Simulation summary

compound & symmetry & functional & calculated energy gap [eV] \\
\hline
AlBNSb & P3m1, trigonal & DFT-r2SCAN & 0.00 \\